Calculated properties

Crystal, Space group, Theory, E_vac − E_F [eV]
tetragonal Rh2SmGe2 (105), "I4/mmm, #139", r²SCAN, 3.9